With HSE, we obtain for hydrogen at an interstitial site next to substitutional phosphorus on the silicon site (H_{i}–P_{Si}) in 3C-silicon carbide in F-43m, no. 216 (3C polytype, charge +1, spin 1/2, about C3v symmetry, nucleus: Si with 4 C at 1.86 to 1.92 Å, 2.66 Å from the atom with the most spin, mean of 3 alike) (remark: this charge is never the stable one) a spin density integrated over the atom's Voronoi cell of 0.033 electrons, a spin-up minus spin-down s occupation in the atom's PAW sphere of 0.004 electrons, a l = 1 component of the spin population in the atom's PAW sphere of 0.001 electrons and an integrated d spin density inside the atomic PAW sphere of 0.010 electrons. Calculations on lithium at an interstitial site next to substitutional indium on the hafnium site (Li_{i}–In_{Hf}) in m-hafnia (charge +1, spin 1/2, about C1 symmetry, nucleus: Hf with 7 O at 2.07 to 2.19 Å, 2.16 Å from the atom with the most spin) with DD-PBE0 on HSE06 geometries yield a spin density integrated over the atom's Voronoi cell of -0.017 electrons.